CsRbK2Au2Sb2 [Pm], -1% biaxial strain in the (001) plane; r2SCAN meta-GGA; distance from gold to the furthest atom in its first coordination sphere 2.659 Å; out-of-plane strain normal to (001) 1.429 %